Simulation summary

Q: What does hybrid DFT (HSE06) give for a defect pair of Li incorporated on the Al sublattice and S incorporated on the N sublattice in wurtzite aluminum nitride (charge +1, spin 1, about Cs symmetry, nucleus: Al with 4 N at 1.88 to 1.90 Å, 4.62 Å from the atom with the most spin, mean of 2 alike) (remark: the isotropic part lacks core polarization)?
A: The principal ²⁷Al hyperfine coupling of smallest magnitude is 0.90 MHz, the intermediate-magnitude principal component of A(²⁷Al) is 0.95 MHz and the aluminum-27 A-tensor principal value with the largest magnitude is 2.36 MHz.

Task: estimate the hybrid DFT (HSE06) result for a defect pair of Cl incorporated on the O sublattice and Y incorporated on the Al sublattice in alpha-alumina (R-3c) (charge +2, spin 1/2, about C1 symmetry, nucleus: Al with 6 O at 1.84 to 1.98 Å, 1.87 Å from the atom with the most spin) (remark: the isotropic part lacks core polarization).
Answer: principal ²⁷Al hyperfine coupling of smallest magnitude -15.6 MHz, intermediate-magnitude principal component of A(²⁷Al) -18.0 MHz and aluminum-27 A-tensor principal value with the largest magnitude -18.6 MHz